DFT results

Task: estimate the PBEsol ΔSCF on HSE06 geometries result for a Zn atom (bonded to 5 O at 1.99 to 2.18 Å; 2.0 Å into the amorphous InGaZnO4 from the interface) in a stack of amorphous SiO2 on amorphous InGaZnO4 (remark: atoms' shifts narrowly missed their lab check; one small model of the interface).
Answer: core-level shift (CLS) of Zn 2p from its mean binding energy at interior sites of the amorphous InGaZnO4 0.28 eV, initial-state Zn 2p CLS (vs. a-InGaZnO4 interior average) 0.00 eV and final-state term of ΔE_B(Zn 2p) relative to the mean line inside the a-InGaZnO4 0.28 eV

Task: estimate the HSE06 ΔSCF on r2SCAN geometries result for a Zn atom (neighbours O at 1.85, 1.89 and 1.95 Å; nearest metal Zn at 2.57 Å; 2.62 Å from the defect) at an O vacancy (charge +2; the missing O was bonded to 1 Ga and 3 Zn; nearest metals Zn at 2.1 Å, Ga at 2.3 Å, Zn at 2.5 Å, Zn at 2.6 Å and Zn at 3.1 Å) in In-Ga-Zn oxide (amorphous, 1:3:6 metal atomic ratio) (remark: not checked against measurements; a learned potential made the glass; includes a lasting rearrangement of the glass; without the cell's charged background, about 0.2 eV higher per unit of positive charge).
Answer: Zn 2p core-level binding energy shift relative to the Zn average in the defect-free film 0.63 eV